| Formula | Space group | Case | Method | Result |
|---|---|---|---|---|
| Hf2TiS6 | P-3m1, no. 164 | - | PBE+D3(BJ) | lattice parameter a 3.530 Å; lattice parameter c 17.02 Å |
| AlBP2 | C2/m, no. 12 | S-for-P substitution (SP) (next to 1 Al, 2 B and 1 P), substituted fraction x = 1/24 | rVV10 | lattice parameter a 12.05 Å; lattice parameter b 3.476 Å; lattice parameter c 6.239 Å; avg. dopant–NN distance (4 neighbors) 2.315 Å; per-atom volume change ΔV/V0 0.372 % |